First-principles data

Q: What does rigid-ion Morse (force field) give for Ba2Sr2CaO5 (space group #8) (remark: doubtful: the cell and its end members may not have kept one structure)?
A: The excess enthalpy over a mechanical mixture of I4/m Sr4CaO5 and I4/m Ba4CaO5 is 13.20 meV per atom.

Task: estimate the DFT (r2SCAN) result for Ba3SrCaO5 (space group #8) (remark: doubtful: the cell and its end members may not have kept one structure).
Answer: excess enthalpy over a mechanical mixture of I4/m Sr4CaO5 and I4/m Ba4CaO5 15.76 meV per atom

Q: What does DFT (r2SCAN) give for BaSr3CaO5 (space group #8) (remark: doubtful: the cell and its end members may not have kept one structure)?
A: The excess enthalpy over a mechanical mixture of I4/m Sr4CaO5 and I4/m Ba4CaO5 is 19.36 meV per atom.